First-principles data

Calculations on Ta transport along the Σ7 symmetric tilt grain boundary of fcc Rh (boundary plane (321), tilt axis [-111]) with r²SCAN (remark: this method missed its lab check) yield a ΔE_seg (reference: most stable solute site in bulk Rh, negative = segregation favored) of -0.06 eV.
With GGA-PBEsol, we obtain for Be diffusion along the coincidence-site-lattice interface between Rh(111) and Al-terminated α-Al2O3(0001) (matched at 3:1 surface cells, rotated by 30°, Al2O3 strained by -2.2% and -2.2%) (remark: the same calculation in r2SCAN missed its lab check; an idealized interface; the cell's two interfaces act on each other across the thin layer) a ΔE_seg (reference: most stable solute site in bulk Rh, negative = segregation favored) of -1.67 eV.